DFT results

r2SCAN run on BaTaNbSe4 (space group Pbcm, orthorhombic), temperature: 300 finished: r2SCAN Boltzmann-transport lattice thermal conductivity κl along the best-conducting direction at 300 K = 4.80 W/(m K), mean κ_lat at 300 K with no phonon–isotope scattering (r2SCAN phonon BTE) = 3.73 W/(m K), τ_4ph⁻¹/τ_tot⁻¹ for heat-carrying modes (r2SCAN-BTE, T = 300 K) = 3.8 %, cutoff MFP giving half of the total lattice thermal conductivity at 300 K by the BTE with the r2SCAN meta-GGA = 61.4 nm, lattice thermal conductivity along the a axis at 300 K from the Boltzmann transport equation with r2SCAN = 4.80 W/(m K), κL along b at 300 K (r2SCAN, phonon BTE) = 1.90 W/(m K)
r2SCAN run on ThPdSn (space group F-43m, cubic), temperature: 300 finished: r2SCAN Boltzmann-transport lattice thermal conductivity κl along the best-conducting direction at 300 K = 4.82 W/(m K), mean κ_lat at 300 K with no phonon–isotope scattering (r2SCAN phonon BTE) = 4.99 W/(m K), τ_4ph⁻¹/τ_tot⁻¹ for heat-carrying modes (r2SCAN-BTE, T = 300 K) = 9.0 %, cutoff MFP giving half of the total lattice thermal conductivity at 300 K by the BTE with the r2SCAN meta-GGA = 26.3 nm, lattice thermal conductivity along the a axis at 300 K from the Boltzmann transport equation with r2SCAN = 4.82 W/(m K), κL along b at 300 K (r2SCAN, phonon BTE) = 4.82 W/(m K)
r2SCAN run on Cu2MgIn2S5 (space group Cm, monoclinic) finished: r2SCAN Boltzmann-transport lattice thermal conductivity κl along the best-conducting direction at 300 K = 6.24 W/(m K)
r2SCAN run on Sc2SnS5 (space group C2/m, monoclinic), temperature: 300 finished: r2SCAN Boltzmann-transport lattice thermal conductivity κl along the best-conducting direction at 300 K = 8.71 W/(m K), mean κ_lat at 300 K with no phonon–isotope scattering (r2SCAN phonon BTE) = 4.98 W/(m K), τ_4ph⁻¹/τ_tot⁻¹ for heat-carrying modes (r2SCAN-BTE, T = 300 K) = 6.8 %, cutoff MFP giving half of the total lattice thermal conductivity at 300 K by the BTE with the r2SCAN meta-GGA = 40.8 nm, lattice thermal conductivity along the a axis at 300 K from the Boltzmann transport equation with r2SCAN = 2.09 W/(m K), κL along b at 300 K (r2SCAN, phonon BTE) = 8.71 W/(m K)
r2SCAN run on Bi2MgO6 (space group P42/mnm) finished: r2SCAN Boltzmann-transport lattice thermal conductivity κl along the best-conducting direction at 300 K = 13.79 W/(m K)
r2SCAN+rVV10 run on BiSb3Te6 (space group C2/m, monoclinic) finished: r2SCAN Boltzmann-transport lattice thermal conductivity κl along the best-conducting direction at 300 K = 1.56 W/(m K)
r2SCAN+rVV10 run on Sb2Te3 (space group C2/m) finished: r2SCAN Boltzmann-transport lattice thermal conductivity κl along the best-conducting direction at 300 K = 1.86 W/(m K)
r2SCAN+rVV10 run on CsDySb2Te5 (space group Pnma) finished: r2SCAN Boltzmann-transport lattice thermal conductivity κl along the best-conducting direction at 300 K = 1.04 W/(m K)
r2SCAN+rVV10 run on ZnGa2SnAs4 (space group I-4, tetragonal), temperature: 300 finished: r2SCAN Boltzmann-transport lattice thermal conductivity κl along the best-conducting direction at 300 K = 23.10 W/(m K), mean κ_lat at 300 K with no phonon–isotope scattering (r2SCAN phonon BTE) = 23.05 W/(m K), τ_4ph⁻¹/τ_tot⁻¹ for heat-carrying modes (r2SCAN-BTE, T = 300 K) = 9.4 %, cutoff MFP giving half of the total lattice thermal conductivity at 300 K by the BTE with the r2SCAN meta-GGA = 268.5 nm, lattice thermal conductivity along the a axis at 300 K from the Boltzmann transport equation with r2SCAN = 23.10 W/(m K), κL along b at 300 K (r2SCAN, phonon BTE) = 23.10 W/(m K)
r2SCAN+rVV10 run on Cs5SnP3 (space group P21/c), temperature: 300 finished: r2SCAN Boltzmann-transport lattice thermal conductivity κl along the best-conducting direction at 300 K = 0.28 W/(m K), mean κ_lat at 300 K with no phonon–isotope scattering (r2SCAN phonon BTE) = 0.26 W/(m K), τ_4ph⁻¹/τ_tot⁻¹ for heat-carrying modes (r2SCAN-BTE, T = 300 K) = 15.6 %, cutoff MFP giving half of the total lattice thermal conductivity at 300 K by the BTE with the r2SCAN meta-GGA = 3.4 nm, lattice thermal conductivity along the a axis at 300 K from the Boltzmann transport equation with r2SCAN = 0.27 W/(m K), κL along b at 300 K (r2SCAN, phonon BTE) = 0.28 W/(m K)
r2SCAN run on CuAu2TaTe4 (space group P-42c) finished: r2SCAN Boltzmann-transport lattice thermal conductivity κl along the best-conducting direction at 300 K = 1.97 W/(m K)
r2SCAN run on CuGe2O5 (space group Pnma, orthorhombic), temperature: 300 (remark: without scattering by spins) finished: r2SCAN Boltzmann-transport lattice thermal conductivity κl along the best-conducting direction at 300 K = 8.51 W/(m K), mean κ_lat at 300 K with no phonon–isotope scattering (r2SCAN phonon BTE) = 4.67 W/(m K), lattice thermal conductivity along the a axis at 300 K from the Boltzmann transport equation with r2SCAN = 1.74 W/(m K), κL along b at 300 K (r2SCAN, phonon BTE) = 8.51 W/(m K), r2SCAN BTE lattice thermal conductivity along c at 300 K = 3.51 W/(m K)
r2SCAN run on MgAu2HfS4 (space group P2/m, monoclinic), temperature: 300 finished: r2SCAN Boltzmann-transport lattice thermal conductivity κl along the best-conducting direction at 300 K = 5.11 W/(m K), mean κ_lat at 300 K with no phonon–isotope scattering (r2SCAN phonon BTE) = 3.52 W/(m K), τ_4ph⁻¹/τ_tot⁻¹ for heat-carrying modes (r2SCAN-BTE, T = 300 K) = 12.2 %, cutoff MFP giving half of the total lattice thermal conductivity at 300 K by the BTE with the r2SCAN meta-GGA = 20.9 nm, lattice thermal conductivity along the a axis at 300 K from the Boltzmann transport equation with r2SCAN = 2.21 W/(m K), κL along b at 300 K (r2SCAN, phonon BTE) = 3.22 W/(m K)
r2SCAN run on CsAlSeS (space group P21/c, monoclinic), temperature: 300 finished: r2SCAN Boltzmann-transport lattice thermal conductivity κl along the best-conducting direction at 300 K = 2.10 W/(m K), mean κ_lat at 300 K with no phonon–isotope scattering (r2SCAN phonon BTE) = 0.98 W/(m K), τ_4ph⁻¹/τ_tot⁻¹ for heat-carrying modes (r2SCAN-BTE, T = 300 K) = 21.0 %, cutoff MFP giving half of the total lattice thermal conductivity at 300 K by the BTE with the r2SCAN meta-GGA = 5.2 nm, lattice thermal conductivity along the a axis at 300 K from the Boltzmann transport equation with r2SCAN = 0.65 W/(m K), κL along b at 300 K (r2SCAN, phonon BTE) = 0.34 W/(m K)
r2SCAN run on PbZnO2 (space group Ima2) finished: r2SCAN Boltzmann-transport lattice thermal conductivity κl along the best-conducting direction at 300 K = 2.29 W/(m K)
r2SCAN+rVV10 run on AlSi8S (space group P-3m1, trigonal), temperature: 300 finished: r2SCAN Boltzmann-transport lattice thermal conductivity κl along the best-conducting direction at 300 K = 55.18 W/(m K), mean κ_lat at 300 K with no phonon–isotope scattering (r2SCAN phonon BTE) = 40.09 W/(m K), τ_4ph⁻¹/τ_tot⁻¹ for heat-carrying modes (r2SCAN-BTE, T = 300 K) = 6.4 %, cutoff MFP giving half of the total lattice thermal conductivity at 300 K by the BTE with the r2SCAN meta-GGA = 95.0 nm, lattice thermal conductivity along the a axis at 300 K from the Boltzmann transport equation with r2SCAN = 55.18 W/(m K), κL along b at 300 K (r2SCAN, phonon BTE) = 55.18 W/(m K)
r2SCAN+rVV10 run on BeCP2 (space group I-42d, tetragonal), temperature: 300 finished: r2SCAN Boltzmann-transport lattice thermal conductivity κl along the best-conducting direction at 300 K = 151.28 W/(m K), mean κ_lat at 300 K with no phonon–isotope scattering (r2SCAN phonon BTE) = 148.58 W/(m K), τ_4ph⁻¹/τ_tot⁻¹ for heat-carrying modes (r2SCAN-BTE, T = 300 K) = 2.7 %, cutoff MFP giving half of the total lattice thermal conductivity at 300 K by the BTE with the r2SCAN meta-GGA = 355.4 nm, lattice thermal conductivity along the a axis at 300 K from the Boltzmann transport equation with r2SCAN = 146.96 W/(m K), κL along b at 300 K (r2SCAN, phonon BTE) = 146.96 W/(m K)
r2SCAN run on 4H-Ge finished: r2SCAN Boltzmann-transport lattice thermal conductivity κl along the best-conducting direction at 300 K = 46.42 W/(m K), κL(isotopically pure)/κL(natural) − 1 (r2SCAN, 300 K) = 13.1 %
r2SCAN run on SnGe2O6 (space group P-31m, trigonal), temperature: 300 finished: r2SCAN Boltzmann-transport lattice thermal conductivity κl along the best-conducting direction at 300 K = 30.96 W/(m K), mean κ_lat at 300 K with no phonon–isotope scattering (r2SCAN phonon BTE) = 31.76 W/(m K), τ_4ph⁻¹/τ_tot⁻¹ for heat-carrying modes (r2SCAN-BTE, T = 300 K) = 1.9 %, cutoff MFP giving half of the total lattice thermal conductivity at 300 K by the BTE with the r2SCAN meta-GGA = 106.0 nm, lattice thermal conductivity along the a axis at 300 K from the Boltzmann transport equation with r2SCAN = 30.31 W/(m K), κL along b at 300 K (r2SCAN, phonon BTE) = 30.31 W/(m K)
r2SCAN run on ZnAl2SiN4 (space group I-42m, tetragonal), temperature: 300, grain: 20 finished: r2SCAN Boltzmann-transport lattice thermal conductivity κl along the best-conducting direction at 300 K = 72.41 W/(m K), mean κ_lat at 300 K with no phonon–isotope scattering (r2SCAN phonon BTE) = 74.38 W/(m K), τ_4ph⁻¹/τ_tot⁻¹ for heat-carrying modes (r2SCAN-BTE, T = 300 K) = 2.1 %, cutoff MFP giving half of the total lattice thermal conductivity at 300 K by the BTE with the r2SCAN meta-GGA = 351.1 nm, lattice thermal conductivity along the a axis at 300 K from the Boltzmann transport equation with r2SCAN = 69.83 W/(m K), κL along b at 300 K (r2SCAN, phonon BTE) = 69.83 W/(m K)
r2SCAN run on Si3Te5S (space group P21/c, monoclinic), temperature: 300 finished: r2SCAN Boltzmann-transport lattice thermal conductivity κl along the best-conducting direction at 300 K = 0.84 W/(m K), mean κ_lat at 300 K with no phonon–isotope scattering (r2SCAN phonon BTE) = 0.73 W/(m K), τ_4ph⁻¹/τ_tot⁻¹ for heat-carrying modes (r2SCAN-BTE, T = 300 K) = 13.4 %, cutoff MFP giving half of the total lattice thermal conductivity at 300 K by the BTE with the r2SCAN meta-GGA = 20.8 nm, lattice thermal conductivity along the a axis at 300 K from the Boltzmann transport equation with r2SCAN = 0.76 W/(m K), κL along b at 300 K (r2SCAN, phonon BTE) = 0.84 W/(m K)
r2SCAN run on ZrSn2O6 (space group Cmmm), temperature: 300 finished: r2SCAN Boltzmann-transport lattice thermal conductivity κl along the best-conducting direction at 300 K = 33.38 W/(m K), mean κ_lat at 300 K with no phonon–isotope scattering (r2SCAN phonon BTE) = 25.87 W/(m K), τ_4ph⁻¹/τ_tot⁻¹ for heat-carrying modes (r2SCAN-BTE, T = 300 K) = 4.9 %, cutoff MFP giving half of the total lattice thermal conductivity at 300 K by the BTE with the r2SCAN meta-GGA = 57.0 nm, lattice thermal conductivity along the a axis at 300 K from the Boltzmann transport equation with r2SCAN = 20.38 W/(m K), κL along b at 300 K (r2SCAN, phonon BTE) = 21.56 W/(m K)
r2SCAN run on chalcopyrite ZnSiN2, temperature: 300, grain: 20 finished: r2SCAN Boltzmann-transport lattice thermal conductivity κl along the best-conducting direction at 300 K = 57.89 W/(m K), mean κ_lat at 300 K with no phonon–isotope scattering (r2SCAN phonon BTE) = 56.75 W/(m K), τ_4ph⁻¹/τ_tot⁻¹ for heat-carrying modes (r2SCAN-BTE, T = 300 K) = 3.5 %, cutoff MFP giving half of the total lattice thermal conductivity at 300 K by the BTE with the r2SCAN meta-GGA = 636.7 nm, lattice thermal conductivity along the a axis at 300 K from the Boltzmann transport equation with r2SCAN = 52.38 W/(m K), κL along b at 300 K (r2SCAN, phonon BTE) = 52.38 W/(m K)
r2SCAN run on KMgAlAs2 (space group Cccm, orthorhombic) finished: r2SCAN Boltzmann-transport lattice thermal conductivity κl along the best-conducting direction at 300 K = 3.88 W/(m K)